{"compound": "InAl3O6", "space_group": "Cm", "method": "r2SCAN meta-GGA", "density [g/cm³]": 4.812, "mean distance to the nearest neighbour [Å]": 1.853, "lattice constant a [Å]": 11.20, "lattice constant b [Å]": 2.977, "lattice constant c [Å]": 6.275, "β of the conventional cell [°]": 105.8}
{"compound": "Sn8Se7S", "space_group": "P1", "method": "r2SCAN+rVV10", "energy of mixing from SnS and SnSe in the Cmc21 structure [meV/atom]": 1.999}
{"compound": "monoclinic NiWO4", "system": "chlorine-for-oxygen substitution (Cl_{O}) (next to 1 Ni and 2 W), substitution level 1/16", "method": "optPBE-vdW", "remark": "not the ground state; doubtful: it includes the strain energy of another functional's geometry", "substitution energy [eV]": 2.55}
{"compound": "CuAu-ordered CuInS2", "system": "tellurium-for-sulfur substitution (Te_{S}), substitution level 1/16", "method": "r2SCAN meta-GGA", "lattice constant a [Å]": 3.960, "lattice constant c [Å]": 5.540, "mean distance from the doped site to its 4 nearest neighbours [Å]": 2.655, "change in volume per atom [%]": 2.352}
{"compound": "tetragonal Ta-Rh-Ga compound TaRh5Ga4", "space_group": "P4/mmm, tetragonal", "method": "r2SCAN meta-GGA", "lattice constant a [Å]": 2.941, "lattice constant c [Å]": 16.09, "density [g/cm³]": 11.63, "mean distance to the nearest neighbour [Å]": 2.594, "shortest distance between two atoms [Å]": 2.568}
{"compound": "NbRh2Al3", "space_group": "P4/mmm", "system": "Zn substituting for Al (8-fold site), 1 in 12", "method": "r2SCAN meta-GGA", "substitution energy [eV]": 0.99}
{"compound": "ScBi2SbTe6", "space_group": "Pm", "system": "sheet, 1 layer", "method": "DFT-LDA", "hole mass (harmonic mean over directions) [m_e]": 0.573}
{"compound": "monoclinic rubidium telluride Rb2Te5", "space_group": "C2/m, monoclinic", "method": "vdW-DF2", "calculated smallest direct gap [eV]": 0.735}
{"compound": "orthorhombic CaH2F4(010) surface", "space_group": "Fddd, orthorhombic", "system": "thickness t = 12.6 Å", "method": "DFT-LDA", "ionization potential [eV]": 8.84}
{"compound": "IrB", "system": "(100) film, about 8 Å thick", "method": "GGA-PBEsol", "remark": "doubtful", "density of states within about 0.2 eV of the Fermi level [states/eV per atom]": 0.495}
{"compound": "orthorhombic Pd-Pb compound PdPb4", "space_group": "Ccce, orthorhombic", "method": "r2SCAN meta-GGA", "density of states within about 0.4 eV of the Fermi level [states/eV per atom]": 0.442}
{"compound": "trigonal yttrium gallium iodide YGaI", "space_group": "P-3m1, trigonal", "system": "atomically thin sheet, 1 layer thick", "method": "optB88-vdW", "cleavage energy [J/m²]": 0.32}
{"compound": "cubic K2YO6I(110) surface", "space_group": "Fm-3m, cubic", "system": "thickness t = 5.8 Å", "method": "r2SCAN+D3(BJ)", "surface energy [J/m²]": 1.40}
{"compound": "rhombohedral titanium niobium aluminum carbide Ti3Nb2Al2C3", "space_group": "R-3m, rhombohedral", "system": "neutral nitrogen interstitial (N_{i}), calculated in a cell of 40 atoms", "method": "r2SCAN+D3(BJ)", "density of states within about 0.4 eV of the Fermi level [states/eV per atom]": 0.370}
{"compound": "rhombohedral SnGe14Si", "space_group": "R3m, rhombohedral", "system": "neutral vacancy on the germanium sublattice (V_{Ge}) (site 9 of 14), calculated in a cell of 48 atoms", "method": "r2SCAN meta-GGA", "mean outward shift of the defect site's first shell of neighbours [Å]": -0.324, "largest shift of a host atom [Å]": 0.352}
{"compound": "monoclinic platinum silver boride Pt2AgB(110) surface", "space_group": "P21/m, monoclinic", "system": "thickness t = 12.5 Å", "method": "HSE06 hybrid DFT", "calculated band gap [eV]": 0.00}